Q: What does HSE06 give for NiAgP (F4̄3m, no. 216) (lattice fixed to that of CuNiP)?
A: The calculated bandgap energy is 0.0 eV.

Task: estimate the HISS result for RuV₂Ti (F4̄3m, no. 216) (pressurized to 6 GPa) (remark: without LO-TO splitting).
Answer: highest optical phonon frequency at Γ 320 cm-1

Q: What does r2SCAN+D3(BJ) give for InAlRbCsO₄ (P2/m, no. 10) (remark: doubtful)?
A: The directionally averaged hole effective mass (harmonic mean) is 1.113 m_0.

Experiment gives ScP (NaCl type, Fm-3m) a density of 3.365 g/cm³ (powder, x-ray density).
Q: What does r²SCAN give for scandium phosphide (P6₃/mmc, no. 194)?
A: The crystal density is 3.294 g/cc, the average nearest-neighbor distance ⟨d_NN⟩ is 2.663 Å, the a-axis lattice constant is 3.748 Å, the c lattice constant is 12.59 Å and the average of the 6 shortest interatomic distances from the Sc site is 2.676 Å.

Q: What does MACE-MPA-0 (machine-learned potential) give for θ-manganese mononitride (I4/mmm, no. 139) (under uniaxial strain of +3% in the [110] direction)?
A: The maximum phonon frequency at Γ (simulation cell) is 337.0 cm-1, the energy difference ΔE with respect to the unstrained lattice is 3.315 meV/atom and the uniaxial tensile stress (negative in compression) is 3.757 GPa.

Task: estimate the PET-OMAD-S (machine-learned potential) result for In₄N₂PAs (Pm, no. 6).
Answer: min. optical phonon freq. at Γ (imag. as negative) 41.02 cm-1

Task: estimate the MACE-MPA-0 (machine-learned potential) result for W3In (Pm-3n).
Answer: speed of sound (longitudinal, polycrystalline) 4.751 km/s, isotropic aggregate V_S 2.264 km/s and Debye temperature derived from elastic moduli 296.1 K

Q: What does PBEsol give for K2AgOBr (P4/mmm)?
A: The bulk modulus is 32 GPa.

Q: What does r²SCAN give for Cs2S2O5 (P1)?
A: The bulk modulus is 15 GPa.

Q: What does r²SCAN give for Al₂RuY (Cmcm, no. 63)?
A: The density of states N(E) averaged over approximately E_F ± 0.2 eV is 0.667 states/eV per atom.

Task: estimate the EV93 result for Sn₂HfS₃Se₃ (P3m1, no. 156).
Answer: average electron effective mass 0.49 m_0

Q: What does PBEsol give for ScAlN2 (P-4m2) (-1% biaxial strain in the (110) plane)?
A: The energy difference ΔE with respect to the unstrained lattice is 1.293 meV/atom and the avg. in-plane stress (+ = tension) is -1.646 GPa.

When unstrained ZrGeO4 (scheelite, I41/a) is measured, a = 4.871, c = 10.57 Å.
Q: What does HSE06 give for scheelite-type zirconium germanate (-1.5% (001) biaxial strain)?
A: The a-axis lattice constant is 4.789 Å, the c lattice constant is 10.70 Å, the crystal density is 6.169 g/cc, the average nearest-neighbor distance ⟨d_NN⟩ is 1.816 Å, the minimum first-shell coordination distance d_min of O is 1.757 Å and the longest O–X distance (X = first-shell neighbor) is 1.757 Å.

Task: estimate the r²SCAN result for InTlThF₆ (P6̄, no. 174) (remark: doubtful: the cell and its end members may not have kept one structure).
Answer: alloy formation enthalpy from the P6̄2m parent compounds ThTl₂F₆ and ThIn₂F₆ -0.334 meV/atom

Q: What does PBEsol give for Al₂Ga₂AsSb₃ (P3m1, no. 156)?
A: The density of states N(E) averaged over approximately E_F ± 0.2 eV is 0.036 states/eV per atom.

Q: What does HSE06 give for Ag2ZnGeSeS3 (Cm)?
A: The E_form is -0.5 eV/atom.

Task: estimate the r2SCAN-L result for AlMg₂Si (Amm2, no. 38).
Answer: atomic volume 20 Å3/atom

Q: What does PBEsol give for Cu₂SrSiSe₂Te₂ (C2, no. 5)?
A: The E_form is -0.6 eV/atom.

Task: estimate the PBEsol result for VCsOBrCl₃ (P1, no. 1).
Answer: calculated bandgap energy 0.9 eV

Q: What does PBEsol give for AgBaSbSe₃ (P2₁/m, no. 11) (remark: without LO-TO splitting)?
A: The highest optical phonon frequency at Γ is 168 cm-1.

Q: What does SevenNet-0 (machine-learned potential) give for SrAu3Zn2 (P6/mmm)?
A: The min. optical phonon freq. at Γ (imag. as negative) is 26.77 cm-1.

Task: estimate the HSE06 result for Zn₅S₂Se₂Te (I4̄m2, no. 119).
Answer: average electron effective mass 0.15 m_0

Q: What does HSE06 give for PbSn₂Si (I4̄2d, no. 122)?
A: The atomic volume is 32 Å3/atom.

Q: What does HSE06 give for Y₂LaNC₂ (P3̄m1, no. 164)?
A: The min. optical phonon freq. at Γ (imag. as negative) is 100.2 cm-1.